At the PBEsol level, Sc substituting for La in LaPd4Al (space group Cmmm) (1 in 6) shows an electronic DOS in a window of about ±0.4 eV centered on the Fermi energy of 0.381 states/eV per atom.
At the optB88-vdW level, neutral interstitial barium in Au3Ba2BiSn4 (space group P-4m2) (30-atom simulation cell) shows an electronic DOS in a window of about ±0.4 eV centered on the Fermi energy of 0.407 states/eV per atom.
According to HSEsol, a sheet of VTeSe4 (space group C2/m) (2 layers) has a largest local spin magnetic moment μ_spin of 1.737 μB.
At the HSE06 level, Al2MoO6 (space group P42/mnm) shows an average volume per atom of 9.5 A^3/atom.